gas-phase reaction YPhCl2 → YCl2 + Ph
functional: PBE0-D3(BJ)
Y-C distance to the leaving ligand in the reactant: 2.265 Å
total Wiberg-Mayer bond order to the leaving ligand: 0.74
relaxed force constant of the bond that breaks: 191 N/m
Bader charge on the leaving ligand in the reactant: -0.61 e
electronic dissociation energy to unrelaxed fragments: 351 kJ/mol